an O vacancy near the interface of amorphous Al2O3 on bixbyite In2O3(001), 7.3 Å into the bixbyite In2O3 from interface 1, at a site bonded to 4 In by r²SCAN (remark: one site in one model; one charge is only metastable; not converged with the cell's size; the same calculation in HSE06 missed its lab check) -> transition level above valence band of bixbyite In2O3 (+2/+1) 1.89 eV